Task: estimate the r2SCAN result for Tl2Mn2InS6 (C2/m).
Answer: sizes of spin moments (with spin-orbit coupling, Mn) 3.50 μB and net spin moment (with spin-orbit coupling) 6.99 μB per formula unit